DFT results

## OH-terminated α-cristobalite SiO2(101) with 4.9 single Si-OH groups per nm², gain peak (mostly the symmetric C-H stretch of CH3 bonded to O) in the infrared difference spectrum (after less before, reacting groups only, field normal to the surface, 20 cm-1 line width) of the step O-H* + SiMe3(OMe) → O-SiMe2(OMe)* + CH4, 1.6 nm² cell
r2SCAN+rVV10 results
remark: such values missed their lab check in r2SCAN+rVV10; the product may have lower forms
harmonic frequency ω: 3007 cm^-1